Calculated properties

With SevenNet-l3i5 (machine-learned potential), we obtain for monoclinic Mg5ZnO6 (space group P2/m) a volume of 10 Å³/atom. Calculations on Ni6BSn2 (space group P-62m) with DFT (LDA) yield a volume of 12 Å³/atom.